First-principles data

missing O atom with N added, near the boundary of amorphous La₂O₃ on amorphous SiO₂, 1.8 angstroms inside the La₂O₃ (amorphous) from interface 1 by HSE06 hybrid DFT (remark: one site in one model; a metastable level; the passivant doesn't stay bonded at the defect; includes a wider rearrangement of the stack; an unsure charge correction; its depth differs with its charge; this method missed its lab check) -> transition level above valence band of amorphous La2O3 (+4/+3) 2.53 eV
zinc-blende gallium arsenide, arsenic-site vacancy next to a tin substitutional on gallium, charge state +1, total spin 1/2, point group approx. Cs by PBEsol on HSE06 geometries (remark: this charge is never the stable one) -> net spin on all the As atoms 0.38 electrons, net spin on all the Ga atoms 0.53 electrons, net spin on all the Sn atoms 0.09 electrons
short-circuited TiN(111)/Pca2_1-ZrO₂(001)/TiN(111) heterostructure with each electrode terminated by its Ti plane, 8 cation planes thick, rock-salt TiN strained to fit the film, abrupt single-domain model, polarization counted from cubic fluorite, with 1/2 F added for each outermost cation at its top interface, at the top electrode by PBEsol on r2SCAN+rVV10 geometries (remark: the same calculation in r2SCAN+rVV10 missed its lab check; a band edge is near the Fermi level in r2SCAN+rVV10, so carriers may spill into the film; electrons in the film probably pin an interface's barrier; includes any change in the interface's bonding) -> change in the electron barrier on polarization switching (pointing away from the electrode minus toward it) -0.08 eV
gas-phase dissociative electron attachment e⁻ + TePhCl → TePh + Cl⁻ by ωB97M-V//ωB97X-D3(BJ) (remark: not checked against measurements) -> thermochemical threshold energy at 0 K -1.03 eV
m-hafnium oxide, hydrogen interstitial next to a calcium substitutional on hafnium, net magnetization 1 μB (q = 0), 0 μB (q = -1) by HISS (remark: one charge is never the lowest (negative U)) -> mass-weighted displacement ΔQ between the charge states (0/-1) 3.74 amu^½ Å, largest displacement of an atom between the charge states (0/-1) 0.24 Å
wurtzite gallium nitride, silicon substitutional on gallium next to an indium substitutional on gallium, net charge +1 e by r2SCAN meta-GGA -> Bader charge of N (one atom 1.1 Å from the defect's centre) -1.85 e, Bader charge of N (mean over 2 atoms 2.4 Å from the defect's centre) -1.86 e, Bader charge of N (mean over 2 atoms 2.7 Å from the defect's centre) -1.60 e, Bader charge of N (one atom 3.2 Å from the defect's centre) -1.86 e, Bader charge of N (one atom 3.5 Å from the defect's centre) -1.59 e, Bader charge of Ga (mean over 2 atoms 3.5 Å from the defect's centre) 1.62 e
α-quartz SiO2 [P3221], S on O's site next to Zr on Si's site, charge +3, spin 1/2, about C1 symmetry, nucleus: Zr with 6 O at 1.88 to 2.63 Å, part of the defect, 3.82 Å from the atom with the most spin by DD-PBE0 on HSE06 geometries -> quadrupole coupling eQVzz/h of ⁹¹Zr -55.7 MHz, net spin on the atom (in its Voronoi cell) 0.002 electrons
Si3N4 on the polar faces of Al0.25Ga0.75N, Si atom (bonded to 4 N at 1.64 to 1.81 Å; 1.6 Å from the defect's centre; 4.3 Å into the amorphous Si3N4 from the interface at the N face (000-1) of Al0.25Ga0.75N) at an N dangling bond (backed by two Si) (charge -1; 3.5 Å into the amorphous Si3N4 from the interface at the N face (000-1) of Al0.25Ga0.75N) in a stack by r2SCAN ΔSCF on HSE06 geometries (remark: atoms' shifts narrowly missed their lab check; one small model of the interface; the frozen core made Si's shifts 12% too large in test molecules) -> core-level Si 2p binding-energy shift (relative to the same atom without the defect) -1.26 eV